First-principles data

Task: estimate the r²SCAN result for an O atom (bonded to 2 In and 1 Zn at 1.92 to 2.13 Å) in low-density a-InGaZnO₄ model with ρ = 5.24 g·cm⁻³ (defect-free, quenched sample 4) (remark: such values missed their lab check; a learned potential made the glass).
Answer: C_Q (e²qQ/h) of ¹⁷O 6.19 MHz and η (EFG) 0.15

Q: What does r²SCAN give for yttrium replacing silicon in quartz (silica) [P3₂21, #154] (charge -1) (remark: such values missed their lab check)?
A: The O 1s binding-energy shift from the defect-free crystal in the initial-state approximation (average of 4 atoms 2.1 Å from the defect center) is -2.42 eV, the initial-state O 1s core-level binding-energy shift relative to the perfect crystal (single atom 3.4 Å from the defect center, lower value of the 2 inequivalent sites at that distance) is -0.77 eV, the initial-state O 1s core-level binding energy shift relative to the pristine crystal for an atom 3.4 Å from the defect center (higher value of 2 inequivalent site types at that distance) is -0.56 eV, the O 1s XPS binding energy shift from the pristine host (initial-state approximation, one atom 3.5 Å away from the defect center) is -0.56 eV, the mean O 1s BE shift vs. defect-free bulk in the initial-state approximation (2 atoms 3.6 Å from the defect centre, lower-valued of 2 groups at this distance) is -0.88 eV and the initial-state O 1s core-level binding energy shift relative to the pristine crystal for an atom 3.6 Å from the defect center (higher value of 2 inequivalent site types at that distance) is -0.80 eV.